First-principles data

Hf3TiMo2N6 (P-62m)
functional: PET-MAD-S 1.6 (machine-learned potential)
transverse acoustic velocity v_T in polycrystalline form: 4.030 km/s
Debye temperature derived from elastic moduli: 605.1 K